Task: estimate the LAK result for RuNbO4 [Cmmm] (at 15 GPa).
Answer: electronic density of states near the Fermi level (within about 0.2 eV) 0.383 states/eV per atom and spin polarization ratio near the Fermi energy -73.38 %

Q: What does PBEsol give for Ag2Sb [R-3m]?
A: The electronic density of states near the Fermi level (within about 0.2 eV) is 0.293 states/eV per atom, the mean Fermi velocity ⟨v_F⟩ is 11.12 10⁵ m/s, the polarization-averaged intraband plasma energy is 7.618 eV, the ab-plane unscreened plasma frequency is 8.140 eV, the intraband plasma energy for polarisation parallel to the c axis is 6.448 eV and the mean ρ_0 × λ over crystal directions is 10.81 10⁻¹⁶ Ω m².

Task: estimate the PBEsol result for AlMoCo6 [P-6m2].
Answer: electronic density of states near the Fermi level (within about 0.2 eV) 1.262 states/eV per atom, spin polarization ratio near the Fermi energy -47.99 % and highest spin moment of any atom 0.929 Bohr magnetons

Task: estimate the optB88-vdW result for Ca3TaCAs2 [P-6m2].
Answer: electronic density of states near the Fermi level (within about 0.2 eV) 0.551 states/eV per atom

Task: estimate the PBE result for Cr3MnSi4 [R3].
Answer: electronic density of states near the Fermi level (within about 0.2 eV) 0.814 states/eV per atom, spin polarization ratio near the Fermi energy 6.54 % and highest spin moment of any atom 1.402 Bohr magnetons

Q: What does LDA give for WSiC2 [P3m1] (+1% uniaxial strain along [11-20])?
A: The electronic density of states near the Fermi level (within about 0.2 eV) is 0.350 states/eV per atom.

Q: What does revTPSS give for ZrTiGe2 [R-3m] (uniaxially strained by +1.6% along [0001], zero transverse strain)?
A: The electronic density of states near the Fermi level (within about 0.2 eV) is 0.278 states/eV per atom.

Q: What does PBEsol give for CuGaSe2 [P6_3/mmc] (biaxial ε_∥ = -3%, (0001) plane) (remark: doubtful)?
A: The electronic density of states near the Fermi level (within about 0.2 eV) is 0.083 states/eV per atom.